Q: What does DFT-r2SCAN give for CsK₃Au₂Bi₂ [Pm] (remark: doubtful)?
A: The mean electronic relative permittivity is 7.697 and the long-wavelength refractive index (mean over directions) is 2.774.

Task: estimate the DFT (LDA) result for ZnHOF [R3m] (started as Cm).
Answer: mean electronic relative permittivity 2.742, long-wavelength refractive index (mean over directions) 1.656 and birefringence (extraordinary less ordinary index) -0.082